Computed values

CaPd2Au4 in I4/mmm was studied in r2SCAN+SOC, where its DOS near EF (about ±0.4 eV) equals 0.351 states/eV per atom. Within r2SCAN-L, a neutral Sn self-interstitial (Snᵢ) in ordered SnS₁.₅Te₀.₅ in P3m1, #156 (24-atom supercell, elemental reference states) (remark: doubtful: it includes the strain energy of another functional's geometry) is found to have an E_form of 0.47 eV. Ti₂Nb₂CN₃ in P4/mmm, #123 was studied in r2SCAN+D3(BJ), where its calculated VBM–CBM gap equals 0.00 eV. Within r²SCAN, a neutral Se-on-Si antisite in Na2BaSiSe4 in I-42m (32-atom cell, from the pure elements) is found to have an E_form of 3.42 eV. Cs₃K₂NaP₃H₃ in R3, #146 was studied in DFT-LDA (remark: doubtful: it includes the strain energy of another functional's geometry), where its ΔHf equals -0.37 eV per atom. Mg substituting for Au in purple plague (AuAl2) in Fm-3m (1 in 8) was studied in MACE-MPA-0 (machine-learned potential), where its ΔE_sub equals 2.76 eV. Within r2SCAN+D3(BJ)-ATM, a Br-on-O substitution (Br_{O}) in beta-cristobalite SiO₂ in I4̄2d, #122 (sublattice concentration 1/16) is found to have a net magnetic moment of the simulation cell (spin only) of 1 μ_B and a largest local magnetic moment (spin contribution) of 0.087 μ_B. Y2V2O7 in C2/m was studied in r2SCAN+D3(BJ), where its calculated VBM–CBM gap equals 0.43 eV. Y₇LuC₃N in R3m, #160 was studied in r²SCAN, where its volume per atom equals 22.2 A^3/atom. The (100) surface of SrCo2Ga2 in I4/mmm (8.3 Å film) was studied in DFT-LDA, where its largest local magnetic moment (spin contribution) equals 0.822 μ_B. A neutral O interstitial in LaCo2SiP in I4mm (25-atom cell) was studied in GGA-PBEsol, where its DOS near EF (about ±0.4 eV) equals 0.672 states/eV per atom, its near-EF spin polarization equals 13.82 %, its net magnetic moment of the simulation cell (spin only) equals 5.349 μ_B and its largest local magnetic moment (spin contribution) equals 0.729 μ_B. a TiCoAl₂(112̄0) slab in R3̄m, #166 (slab thickness = 8.3 Å) was studied in GGA-PBEsol, where its DOS near EF (about ±0.2 eV) equals 1.022 states/eV per atom, its near-EF spin polarization equals -14.85 % and its largest local magnetic moment (spin contribution) equals 1.042 μ_B. Within r²SCAN, Ta substituting for Nb in LiNbCoAl in F-43m (1 in 16) is found to have a lattice parameter a of 5.917 Å, a ⟨d⟩ from the doped site to its 8 NNs of 2.563 Å and a per-atom volume change ΔV/V0 of -0.053 %. A neutral vacant Ti site (Va_{Ti}) (next to 2 Cu, 8 Ti and 2 Zn) in Ti₆CuZn in P4/mmm, #123 (calculated in a cell of 32 atoms) was studied in r²SCAN (remark: doubtful: the average over energy may be far from the value at the Fermi level itself, and can even change the other way), where its DOS near EF (about ±0.4 eV) equals 1.278 states/eV per atom. a HfZrCN(100) slab in I4̄m2, #119 (slab thickness = 9.2 Å) was studied in r²SCAN, where its workfunction equals 2.94 eV. a LiInS₂(100) slab in Pna2₁, #33 (slab thickness = 10.3 Å) was studied in HSE, where its ionization potential equals 6.63 eV.